Computed values

According to r2SCAN+rVV10, 1,3-diisopropylimidazol-2-ylidene adsorbed on a-SiO2 (4.1 OH/nm²) (1.45 nm² supercell) (remark: not checked against measurements; one patch of a glass that a learned potential made; the slab has a lower form) has a non-dissociative adsorption energy (negative if bound) of -1.64 eV.
According to rev-vdW-DF2//r2SCAN+rVV10, tricarbonyl(2,3-dimethylbutadiene)ruthenium adsorbed on a full inhibitor layer of trimethoxy(propyl)silane (bound by Si(nPr)(OMe)3 → SiC6H15O3* + ½ H2; 1.9 per nm²) on bare Ru(0001) (1.57 nm² cell) (remark: not checked against measurements) has a non-dissociative adsorption energy (negative if bound) of -0.42 eV.